## Zn3FeO4 [Pm, #6]
r2SCAN+U results
density: 5.46 g/cm³
energy above competing phases: 25 meV/atom

## W3RhP2 [P2_1/m, #11]
r2SCAN+rVV10 results
density: 14.28 g/cm³
energy above competing phases: 220 meV/atom
cohesive energy: 6.56 eV/atom
states at Fermi level: 0.57 per eV per atom

## SrAl2Ge2 [I4/mmm]
DFT (r2SCAN) results
density: 4.26 g/cm³
cohesive energy: 3.76 eV/atom
states at Fermi level: 0.119 per eV per atom

## Li2NbV4Mo7N16 [Amm2, #38]
DFT (r2SCAN) results
density: 6.88 g/cm³
energy above competing phases: 42 meV/atom
cohesive energy: 5.69 eV/atom
states at Fermi level: 0.22 per eV per atom

## Os2Be17 [R-3m, #166]
DFT (r2SCAN) results
density: 5.66 g/cm³
energy above competing phases: 52 meV/atom
cohesive energy: 4.40 eV/atom
states at Fermi level: 0.17 per eV per atom
experiment: Os2Be17 (phase not stated): density 5.27 g/cm³ (X-ray density)

## Na5V3F14 [P4/mnc, #128]
r2SCAN+U results
density: 3.23 g/cm³
energy above competing phases: 10 meV/atom

## Nb2MoZn6 [P6_3/mmc, #194]
DFT (r2SCAN) results
density: 8.66 g/cm³
energy above competing phases: 1 meV/atom
cohesive energy: 3.22 eV/atom
states at Fermi level: 0.34 per eV per atom

## SrTiNb2N5 [P2_1/c, #14]
DFT (r2SCAN) results
density: 5.46 g/cm³
energy above competing phases: -21 meV/atom
cohesive energy: 6.19 eV/atom
states at Fermi level: 0.29 per eV per atom

## Co6PtCu [Fm-3m]
DFT (r2SCAN) results
density: 10.93 g/cm³
cohesive energy: 4.72 eV/atom
states at Fermi level: 0.673 per eV per atom

## TiSbS3 [Pnma, #62], spin-paired calculation
optB86b-vdW results
density: 4.28 g/cm³
states at Fermi level: 0.597 per eV per atom

## NiTiTe2 [P3m1, #156]
r2SCAN+rVV10 results
density: 6.35 g/cm³
cohesive energy: 4.45 eV/atom

## V4MnFe2 [C2/m, #12]
DFT (r2SCAN) results
density: 6.86 g/cm³
energy above competing phases: 83 meV/atom
cohesive energy: 4.52 eV/atom
states at Fermi level: 0.72 per eV per atom